Calculated properties

[DFT-r2SCAN] MgSnGe₂N₄ in Cm: mean distance from Ge to its 4 nearest neighbours = 1.862 Å